Simulation summary

Compound  System  Method  Remark  Anion switching displacement relative to the cations (mean) [Å]  Average dynamical charge per anion along the switching path [e]
polar o-ZrO2 with 3.12% of the cations replaced by Ba and 1.56% of the O sites left vacant as compensation  (111)-oriented film at -2% epitaxial strain, biaxial, one Zr31BaO63 special quasirandom structure, uniform switching in which polar layers become spacers and vice versa  r²SCAN+rVV10  -  0.545  -1.97
Er-substituted wurtzite AlN (33.3% cation-site substitution)  0 GPa, one Al32Er16N48 quasirandom supercell, spatially uniform +P to −P switching through P6_3/mmc  r²SCAN+rVV10  -  1.109  -3.00
Pca2₁ HfO2 with 6.25% V on cation sites and 3.12% N on anion sites  σ = 0, Hf30V2O62N2 SQS (one configuration), homogeneous P reversal through P4_2/nmc  r²SCAN+rVV10  -  0.532  -1.93
polar o-Hf0.5Zr0.5O2 with 6.25% of the cations replaced by Lu and 1.56% of the O sites left vacant as compensation  stress-free, one Hf15Zr15Lu2O63 SQS, homogeneous ferroelectric reversal, oxygen shifting across the cation planes via the Pbcm phase  r²SCAN+rVV10  -  0.704  -2.02
Ge-doped polar orthorhombic ZrO2 (Pca2₁) with Ge on 9.38% of cation sites  stress-free, one Zr29Ge3O64 SQS, homogeneous ferroelectric reversal, oxygen shifting across the cation planes via the Pbcm phase  r²SCAN+rVV10  the polar phase is strongly distorted  0.876  -2.02
HfO2:Si (polar orthorhombic, Pca2_1) with Si on 6.25% of cation sites and 3.12% of O sites vacant, the vacancies uncompensated  zero stress, single Hf30Si2O62 SQS cell, homogeneous polarization switching with polar and spacer layers interchanged  r²SCAN+rVV10  -  0.454  -1.96
polar orthorhombic (Pca21) Hf0.5Zr0.5O2 with Ga on 18.8% of the cation sites and compensating vacancies on 4.69% of the O sites  stress-free, one quasi-random Hf13Zr13Ga6O61 cell, uniform polarization reversal with oxygen crossing the cation planes, through Pbcm  r²SCAN+rVV10  -  0.911  -2.01
wurtzite GaN with Mg on 16.7% of the cation sites and Ti on 16.7% of the cation sites  stress-free, one quasi-random Ga32Mg8Ti8N48 cell, uniform polarization reversal through the layered hexagonal structure  r²SCAN+rVV10  -  1.235  -3.01
wurtzite GaN with 16.7% Zn and 16.7% Si on the cation sublattice  0 GPa, one Ga32Zn8Si8N48 quasirandom supercell, spatially uniform +P to −P switching through P6_3/mmc  r²SCAN+rVV10  -  1.269  -2.97
polar orthorhombic (Pca21) HfO2 with Bi on 12.5% of the cation sites and compensating vacancies on 3.12% of the O sites  stress-free, one quasi-random Hf28Bi4O62 cell, uniform polarization reversal with oxygen crossing the cation planes, through Pbcm  r²SCAN+rVV10  -  0.760  -2.09
polar o-ZrO2 with 3.12% of the cations replaced by Mg and 1.56% of the O sites left vacant as compensation  (001)-oriented film at -2% epitaxial strain, biaxial, one Zr31MgO63 special quasirandom structure, uniform switching in which polar layers become spacers and vice versa  r²SCAN+rVV10  -  0.573  -2.05
polar orthorhombic (Pca21) HfO2 with Cd on 3.12% of the cation sites and compensating vacancies on 1.56% of the O sites  stress-free, one quasi-random Hf31CdO63 cell, uniform polarization reversal through the tetragonal structure  r²SCAN+rVV10  -  0.541  -1.95
polar o-Hf0.5Zr0.5O2 with 3.12% of the cations replaced by Sr and 1.56% of the O sites left vacant as compensation  stress-free, one Zr16Hf15SrO63 SQS, homogeneous ferroelectric reversal, oxygen shifting across the cation planes via the Pbcm phase  r²SCAN+rVV10  -  0.690  -2.02
C-doped polar orthorhombic Hf0.5Zr0.5O2 (Pca2₁) with C on 6.25% of cation sites  stress-free, one Hf15Zr15C2O64 SQS, homogeneous ferroelectric reversal, oxygen shifting across the cation planes via the Pbcm phase  r²SCAN+rVV10  -  0.744  -2.02
polar orthorhombic (Pca21) Hf0.5Zr0.5O2 with Y on 6.25% of the cation sites, compensating vacancies on 1.56% of the O sites and uncompensated vacancies on 3.12% of the O sites  stress-free, one quasi-random Hf15Zr15Y2O61 cell, uniform polarization reversal through the tetragonal structure  r²SCAN+rVV10  -  0.541  -1.96
Hf0.5Zr0.5O2 in the polar orthorhombic phase (space group Pca2_1, No. 29) with uncompensated V_O on 3.12% of O sites  stress-free, one Hf16Zr16O62 SQS, homogeneous ferroelectric reversal, oxygen shifting across the cation planes via the Pbcm phase  r²SCAN+rVV10  -  0.693  -2.03